First-principles data

Within DFT-r2SCAN, the (110) surface of orthorhombic CuNiZn<sub>2</sub> (space group Pmmm) (4.2 Å film) (remark: doubtful) is found to have a density of states within about 0.2 eV of the Fermi level of 0.542 states/eV per atom.
rhombohedral HfZr (space group R-3m) was studied in DFT-PBE, where its density of states within about 0.2 eV of the Fermi level equals 1.528 states/eV per atom and its mean Fermi velocity equals 4.408 10⁵ m/s.
Within DFT-PBE, the (110) surface of FePt2Hg (space group P4/mmm) (4.1 Å film) is found to have a density of states within about 0.2 eV of the Fermi level of 0.738 states/eV per atom and a spin polarisation near the Fermi level of -39.00 %.
The (11-20) surface of trigonal C<sub>4</sub>MoSi<sub>3</sub> (space group P3m1) (4.6 Å film) was studied in rev-vdW-DF2, where its density of states within about 0.2 eV of the Fermi level equals 0.298 states/eV per atom.
Within r2SCAN+rVV10, the (010) surface of orthorhombic NiPtSi<sub>2</sub> (space group Pmc2<sub>1</sub>) (17.4 Å film) is found to have a density of states within about 0.2 eV of the Fermi level of 0.404 states/eV per atom.
The (010) surface of monoclinic AgS (space group C2/c) (6.4 Å film) was studied in DFT-PBEsol, where its density of states within about 0.2 eV of the Fermi level equals 0.909 states/eV per atom.
Within DFT-PBEsol, the (11-20) surface of WC-type MoN (7.2 Å film) is found to have a density of states within about 0.2 eV of the Fermi level of 0.674 states/eV per atom.
Within DFT-PBE, a (110) thin film of MnNi<sub>2</sub>Si (about 8 Å thick, with Fe for the outermost Mn) is found to have a density of states within about 0.2 eV of the Fermi level of 0.853 states/eV per atom, a spin polarisation near the Fermi level of -38.14 % and a largest spin moment on one atom of 3.286 μB.
The (0001) surface of δ-Al<sub>3</sub>Pd<sub>2</sub> (15.7 Å film) was studied in DFT-PBE, where its density of states within about 0.2 eV of the Fermi level equals 0.242 states/eV per atom.
A (100) thin film of Ga<sub>3</sub>Ti (about 8 Å thick, with Ge for the outermost Ga) was studied in DFT-PBE, where its density of states within about 0.2 eV of the Fermi level equals 0.470 states/eV per atom.
Within r2SCAN+SOC, tetragonal LaPt<sub>2</sub>Si<sub>2</sub> (space group P4/nmm) is found to have a density of states within about 0.2 eV of the Fermi level of 0.477 states/eV per atom.
Within AM05, the (100) surface of monoclinic GeSi<sub>3</sub>TaTi (space group C2) (6.3 Å film) is found to have a density of states within about 0.2 eV of the Fermi level of 0.573 states/eV per atom.
The (100) surface of tetragonal As<sub>2</sub>CaPd<sub>2</sub> (space group I4/mmm) (4.3 Å film) was studied in DFT-r2SCAN, where its density of states within about 0.2 eV of the Fermi level equals 0.361 states/eV per atom.
Within revPBE, the (010) surface of orthorhombic MoTi (space group Cmmm) (6.9 Å film) is found to have a density of states within about 0.2 eV of the Fermi level of 1.333 states/eV per atom.
Within DFT-PBEsol, W2Mo (space group P-3m1) is found to have a density of states within about 0.2 eV of the Fermi level of 0.498 states/eV per atom and a mean Fermi velocity of 7.931 10⁵ m/s.
monoclinic PtSe<sub>2</sub>Te<sub>2</sub>Ti (space group Pm) was studied in r2SCAN+rVV10, where its density of states within about 0.2 eV of the Fermi level equals 0.141 states/eV per atom.
The (110) surface of orthorhombic CuIrNi<sub>2</sub> (space group Pmmm) (6.3 Å film) was studied in DFT-PBE, where its density of states within about 0.2 eV of the Fermi level equals 1.580 states/eV per atom.
omega-phase Ti was studied in DFT-PBEsol, where its density of states within about 0.2 eV of the Fermi level equals 0.983 states/eV per atom and its mean Fermi velocity equals 2.243 10⁵ m/s.
Within PBE+D3(BJ), Ni2STe (space group R3m) is found to have a density of states within about 0.2 eV of the Fermi level of 0.588 states/eV per atom and a mean Fermi velocity of 5.087 10⁵ m/s.
The (11-20) surface of trigonal N<sub>2</sub>NbV (space group P3m1) (4.7 Å film) was studied in DFT-PBE, where its density of states within about 0.2 eV of the Fermi level equals 0.515 states/eV per atom.
Within r2SCAN+rVV10, the (001) surface of NiCu (space group C2/m) (8.4 Å film) is found to have a density of states within about 0.2 eV of the Fermi level of 1.157 states/eV per atom.
Within WC, the (110) surface of K (space group Im-3m) (18.7 Å film) is found to have a density of states within about 0.2 eV of the Fermi level of 0.874 states/eV per atom.
The (11-20) surface of rhombohedral C<sub>2</sub>TaTi (space group R-3m) (4.6 Å film) was studied in WC, where its density of states within about 0.2 eV of the Fermi level equals 0.555 states/eV per atom.
Within DFT-PBEsol, the (100) surface of monoclinic NiRu (space group C2/m) (8.3 Å film) is found to have a density of states within about 0.2 eV of the Fermi level of 1.366 states/eV per atom.